PBEsol on HSE06 geometries gives Co_Si in silicon (Si) (charge -1, spin 1, about Cs symmetry, nucleus: Si with 4 Si at 2.33 to 2.36 Å, 3.89 Å from the atom with the most spin, mean of 4 alike) (remark: the isotropic part lacks core polarization) an A_iso(²⁹Si) of -8.52 MHz and an anisotropic ²⁹Si hyperfine constant b (A∥ = a + 2b) of -1.25 MHz.